DFT results

r2SCAN gives CoPtGe2 in Pmc21, orthorhombic an ε2^inter(3 eV) of 16 and an ε2^inter(5 eV) of 13. r2SCAN gives BaRuZnGa2 in P4/mmm, tetragonal an ε2^inter(0.5 eV) of 0.74, an ε2^inter(0.75 eV) of 0.92, an ε2^inter(1 eV) of 1.1, an ε2^inter(1.25 eV) of 1.5, an ε2^inter(1.5 eV) of 4.2 and an ε2^inter(2 eV) of 11. r2SCAN predicts that Ta4W3 in R-3m, rhombohedral has an ε2^inter(0.5 eV) of 41, an ε2^inter(0.75 eV) of 16, an ε2^inter(1 eV) of 14, an ε2^inter(1.25 eV) of 14, an ε2^inter(1.5 eV) of 17 and an ε2^inter(2 eV) of 21. r2SCAN predicts that Ca3Pd2In3 in P-62m, hexagonal has an ε2^inter(3 eV) of 6.8 and an ε2^inter(5 eV) of 3.8. r2SCAN predicts that Zr3Mn2Au in P4/mmm has an ε2^inter(0.5 eV) of 51, an ε2^inter(0.75 eV) of 36, an ε2^inter(1 eV) of 32, an ε2^inter(1.25 eV) of 25, an ε2^inter(1.5 eV) of 22 and an ε2^inter(2 eV) of 18. r2SCAN predicts that SrRhPdGe2 in P4/nmm, tetragonal has an ε2^inter(0.5 eV) of 30, an ε2^inter(0.75 eV) of 38, an ε2^inter(1 eV) of 41, an ε2^inter(1.25 eV) of 25, an ε2^inter(1.5 eV) of 25 and an ε2^inter(2 eV) of 15. r2SCAN gives Ca2Pd4Ga3Ge in P-4m2, tetragonal an ε2^inter(3 eV) of 5.0 and an ε2^inter(5 eV) of 6.2. r2SCAN predicts that Y2HfNbN4 in P2/m, monoclinic has an ε2^inter(3 eV) of 3.2 and an ε2^inter(5 eV) of 3.6.